formula & space group & theory & magnetic moment [μB/atom] \\
\hline
trigonal TlOH & P-3m1 & vdW-DF-cx & 0.00 \\
tetragonal Sr$_3$PbSe$_2$S$_2$ & I4/mmm & HSE06 hybrid DFT & 0.00 \\
trigonal RbCd$_2$Sb$_2$ & P-3m1 & r²SCAN+rVV10 & 0.00 \\
orthorhombic Ba$_3$Sr$_2$Ge$_3$ & Cmcm & r2SCAN meta-GGA & 0.00 \\
cubic UTc$_2$Sn & Fm-3m & r2SCAN meta-GGA & 0.00 \\
orthorhombic V$_3$CAs & Cmcm & r2SCAN meta-GGA & 0.00 \\
cubic BaPdAg & P2$_1$3 & GGA-PBE & 0.00 \\
hexagonal Ti$_5$Si$_3$B & P6$_3$/mcm & r2SCAN meta-GGA & 0.00 \\
VW & Imma & r2SCAN meta-GGA & 0.00 \\
monoclinic RbAg$_3$Se$_2$ & C2/m & r²SCAN+rVV10 & 0.00 \\
orthorhombic AlOI & Pca2$_1$ & optB86b-vdW & 0.00 \\
Zr2RuSi2 & P4/mbm & r2SCAN meta-GGA & 0.00 \\
orthorhombic Li$_2$MgO$_2$ & Pbcn & r2SCAN meta-GGA & 0.00 \\
hexagonal YbGaAl & P6$_3$mc & r2SCAN meta-GGA & 0.00 \\
hexagonal ScVN$_2$ & P6$_3$/mmc & r²SCAN+rVV10 & 0.00 \\
tetragonal Sc$_2$GaSe$_2$F$_5$ & I-4m2 & r2SCAN meta-GGA & 0.00 \\